MS2 predicts that Sr4BaS5 (I4/mmm) has a hole effective mass (harmonic mean over directions) of 0.590 m0.
MS2 predicts that Mg2MnSe3 (Imm2) (at 1 GPa) (remark: doubtful) has a hole effective mass (harmonic mean over directions) of 0.525 m0.
LAK predicts that SnBrI (Pnma) (biaxial ε∥ = +1.5%, (001) plane) has a hole effective mass (harmonic mean over directions) of 0.618 m0.
rVV10 gives C5H4Br2OS2 (C2/c) (at 4 GPa) a hole effective mass (harmonic mean over directions) of 0.709 m0.
r2SCAN gives Ag3GeF7 (R3m) (-3% uniaxial strain along [11-20]) (remark: doubtful) a hole effective mass (harmonic mean over directions) of 4.490 m0.
r²SCAN+D3(BJ) gives C6H8I4Hg2N2 (P-1) (remark: doubtful) a hole effective mass (harmonic mean over directions) of 1.417 m0.
PBEsol gives Ag2CuPO4 (P1) (+1.6% uniaxial strain along [001], other dimensions held) a hole effective mass (harmonic mean over directions) of 2.373 m0, a strain energy of 0.613 meV per atom and a σ (uniaxial, tension positive) of 1.399 GPa.
TASK predicts that HfFe2Ge (Fm-3m) has a hole effective mass (harmonic mean over directions) of 0.302 m0.